Within HSE06, a neutral O vacancy (site 1 of 3) in Sr2LaTaO6 (P21/c) (40-atom cell) is found to have a calculated maximum bandgap in the neighbourhood of the Fermi energy of 3.769 eV and a calculated energy separation between the highest filled and lowest empty states of 1.470 eV.